| compound | space group | case | functional | remark | result |
|---|---|---|---|---|---|
| YSc4InN6 | P3m1 | Ti substituting for Sc (site 3 of 4), 1 in 12 | r2SCAN meta-GGA | - | lattice constant a 3.243 Å; lattice constant c 15.78 Å; mean distance from the doped site to its 6 nearest neighbours 2.188 Å; change in volume per atom -1.208 % |
| ZnCu<sub>6</sub> | R-3 | Cd<sub>Zn</sub>, 1 out of 4 | r2SCAN meta-GGA | - | lattice constant a 6.799 Å; lattice constant c 6.266 Å; mean distance from the doped site to its 12 nearest neighbours 2.627 Å; change in volume per atom 2.027 % |
| GaAlZn<sub>2</sub>Au<sub>4</sub>La<sub>2</sub> | C222 | - | DFT-LDA | doubtful: it includes the strain energy of another functional's geometry | formation energy -0.62 eV/atom |
| AlCu<sub>3</sub>Te<sub>4</sub> | P-43m | Co<sub>Al</sub>, 1 out of 4 | r2SCAN+rVV10 | doubtful | substitution energy 1.30 eV |
| L10 AlMn | - | Ga<sub>Al</sub>, 1 out of 16 | r2SCAN meta-GGA | doubtful: the k-mesh, or the interpolation on it, may be too coarse | lattice constant a 2.724 Å; lattice constant c 3.593 Å |
| Nb<sub>2</sub>Hf<sub>2</sub>CN<sub>3</sub> | P4/mmm | Hf<sub>Nb</sub> (q = 0), 32-atom cell, μ<sub>i</sub> = μ<sub>i</sub>(pure element) | r2SCAN+SOC | doubtful: it includes the strain energy of another functional's geometry | formation energy -1.51 eV |
| Ga<sub>3</sub>AlNa<sub>4</sub>P<sub>4</sub>H<sub>4</sub> | Cm | - | r2SCAN meta-GGA | - | mean distance from Al to its nearest neighbour 1.661 Å; mean distance from Ga to its nearest neighbour 1.638 Å |
| GaIn<sub>5</sub>As<sub>2</sub>Sb<sub>4</sub> | Cm | Ti<sub>In</sub> (site 2 of 5), 1 out of 15 | SevenNet-0 (machine-learned potential) | - | substitution energy 0.11 eV |
| BiCuBa | P6<sub>3</sub>/mmc | Sn<sub>Bi</sub>, 1 out of 8 | DFT (PBEsol) | - | computed gap between filled and empty levels 0.000 eV |
| AlGa<sub>2</sub>In<sub>3</sub>N<sub>6</sub> | P2 | V<sub>N</sub> (q = 0) (next to 2 Ga and 2 In), 24-atom simulation cell | HSE06 hybrid DFT | - | computed gap between filled and empty levels 0.000 eV |
| Zr<sub>5</sub>Hf<sub>3</sub>N<sub>8</sub> | R-3m | Ta<sub>Zr</sub> (site 3 of 3), 1 out of 10 | DFT (PBEsol) | - | substitution energy 1.78 eV |
| MoW<sub>5</sub>Ta<sub>6</sub> | Immm | - | EAM (force field) | without LO-TO splitting | highest zone-center phonon frequency 216 cm-1 |